Calculated properties

BaAcScHfO₆ [R3] / HSE06 hybrid DFT / theoretical least direct gap: 5.63 eV / density: 8.02 g/cm³